Calculated properties

Calculations on the initial uptake of BCl3 with no inhibitor on Si(110), with one H on each top Si atom versus amorphous SiO2 with 4.1 OH per nm² (precursor at 10 Pa) with transition-state theory on HSE06-D3(BJ)//r2SCAN+rVV10 (no better than guessing on published processes) (remark: r2SCAN+rVV10 missed its lab check on sticking probabilities; first steps on ideal surfaces, not a film's selectivity; one patch of a glass that a learned potential made; the limits are for a further step that takes 1 s or no time; the slab has a lower form; this approach missed its lab check on selectivity) yield a lower limit of log10 of the uptake rate on H-terminated Si(110) over that on SiO2 (400 °C) of -15.1, a lower limit of log10 of the uptake rate on H-terminated Si(110) over that on SiO2 (500 °C) of -13.1, a lower limit of log10 of the uptake rate on H-terminated Si(110) over that on SiO2 (600 °C) of -11.6, a upper limit of log10 of the uptake rate on H-terminated Si(110) over that on SiO2 (400 °C) of -8.5, a upper limit of log10 of the uptake rate on H-terminated Si(110) over that on SiO2 (500 °C) of -7.4 and a upper limit of log10 of the uptake rate on H-terminated Si(110) over that on SiO2 (600 °C) of -6.5.